formula & system & method & remark & log10 of the net rate per site in s⁻¹, ignoring competing reactions (250 °C) & log10 of the net rate per site in s⁻¹, ignoring competing reactions (400 °C) & log10 of the net rate per site in s⁻¹, ignoring competing reactions (550 °C) \\
\hline
bare TiN(100) & reaction MoO2Cl2 → MoO2Cl* + Cl* at a full inhibitor layer of octylphosphonic acid (bound by OctPO3H2 → PC8H18O3* + ½ H2; 5.0 per nm²), less one molecule per cell,, 1.78 nm² cell, gas at 10 Pa & transition-state theory on r2SCAN+rVV10 & not checked against measurements; its electronic state is in doubt; no saddle was found; the product can fall back, so it assumes a further step that takes 1 s; the products lie above the transition state; with estimated vibrations & -13.8 & -13.9 & -13.9 \\